crystal  space group  method  result
Ca<sub>2</sub>SnSe<sub>3</sub> (calcium tin selenide)  P-3m1  r2SCAN+rVV10  elastic modulus c<sub>11</sub> 93.8 GPa; elastic modulus c<sub>12</sub> 27.3 GPa; elastic modulus c<sub>13</sub> 38.6 GPa; elastic modulus c<sub>33</sub> 89.9 GPa; elastic modulus c<sub>44</sub> 45.2 GPa; elastic modulus c<sub>14</sub> 14.6 GPa
PbCeTeO<sub>6</sub>  P-31c  r2SCAN  energy offset between the first and second valence bands 0.81 eV